First-principles data

Crystal & Symmetry & System & Theory & Calculated energy band gap [eV] \\
\hline
In$_{2}$SnF$_{4}$ & I4/mmm & on the lattice of In2PbF4 & LDA & 0.52 \\
In2Al2PAs3 & P3m1 & - & HSE & 1.29 \\
Ga$_{5}$Al$_{2}$As$_{4}$Bi$_{3}$ & R3m & - & GGA-PBEsol & 0.00 \\
Ti2CrIr2NiIn2 & P-4m2 & - & BEEF-vdW & 0.00 \\
SrPb$_{2}$SnTe$_{3}$S & Pm & - & vdW-DF2 & 0.86 \\
RuCo$_{2}$Ni & Cm & at 16 GPa & optPBE-vdW & 0.00 \\
W$_{2}$MoCo$_{3}$ & Pmm2 & +1.2% biaxial strain in the (010) plane & r²SCAN & 0.00 \\
Fe4Co4N & I4/mmm & +3.6% shear strain between [110] and [001] & LDA & 0.00 \\
Sc$_{2}$InSe$_{4}$Cl & C2/m & - & r2SCAN0 & 1.83 \\
Mg$_{3}$SnSi$_{2}$O$_{8}$ & C2/m & -2% biaxial strain in the (100) plane & GW (G0W0 from HSE06) & 4.15 \\
TaCoNi$_{2}$ & Pmmn & - & MS-B86bl & 0.00 \\
Mg$_{3}$Y$_{4}$Co$_{2}$ & P2/m & +1.5% uniaxial strain along [100], other dimensions held & HSE & 0.00 \\
gallium vanadate (GaVO$_{4}$) & Cmcm & -1.5% uniaxial strain along [100] & PBEsol+DMFT & 3.94 \\
HfZr$_{2}$PtSe$_{8}$ & P2/m & - & GW (G0W0 from PBEsol) & 0.89 \\
CsRb$_{3}$Cd$_{4}$O$_{2}$S$_{4}$ & P1 & - & evGW@r2SCAN & 3.23 \\
okayamalite (Ca$_{2}$B$_{2}$SiO$_{7}$) & - & - & HSE & 7.70 \\
arsenous chloride (AsCl$_{3}$) & R$\bar{3}$ & at 4 GPa & evGW0@PBEsol & 5.16 \\
Mg$_{3}$Hg$_{3}$Se$_{2}$Te$_{4}$ & P3m1 & - & HSE12s & 0.83 \\
YAuSi & P6$_{3}$/mmc & on the lattice of YCuSi & HSE & 0.00 \\
Al$_{3}$PAs$_{2}$ & P$\bar{3}$m1 & - & r²SCAN & 0.00 \\
Sr2CaGa2P4 & P1 & +1.5% uniaxial strain along [100] & HSE & 1.84 \\
Mg5Ag6Al & Immm & - & HSE & 0.00 \\
V$_{3}$Mo$_{13}$ & Amm2 & - & GGA-PBEsol & 0.00 \\
In3AlSbP2As & Ima2 & +2% biaxial strain in the (001) plane & HSE & 0.64 \\
Cs$_{2}$NaVClF$_{5}$ & I4mm & - & HSE & 3.65 \\
carbon oxysulfide (COS) & R3m & at 1 GPa & GW (G0W0 from r2SCAN) & 8.44 \\
CrW$_{3}$C$_{2}$N$_{2}$ & P3m1 & - & TASK & 0.00 \\
In$_{6}$S$_{4}$Se$_{2}$Te$_{3}$ & Cm & on the lattice of Sb6S4Se2Te3 & HSE06+D3(BJ) & 0.62 \\
Cs$_{4}$SrCaMg$_{2}$Bi$_{4}$ & Ama2 & - & sX-LDA & 0.77 \\
CaRu$_{2}$BGe$_{2}$ & P4/mmm & - & HSE & 0.00 \\
Ga$_{2}$B$_{2}$P$_{3}$Sb & R3m & +1.5% biaxial strain in the (0001) plane & TPSSh & 1.06 \\
ZrSn2S2Se4 & Cm & at 2 GPa & HSE06+D3 & 0.90 \\